Calculations on tetragonal C1 Hf2 In1 Nb1 [P4/mmm, No. 123] with r2SCAN yield a computed band gap of 0.00 eV.